First-principles data

With PET-OMAD-S+D3(BJ) (machine-learned potential), we obtain for Cu2SnCl6 (R3) (+3% biaxial strain in the (0001) plane) (remark: without LO-TO splitting) a top zone-centre optical mode of 288 1/cm. Calculations on trigonal Ca3Ga3Ge2SbO14 (P321) (in the Sr3Ga3Ge2SbO14 lattice) with PBEsol (remark: without LO-TO splitting) yield a top zone-centre optical mode of 769 1/cm.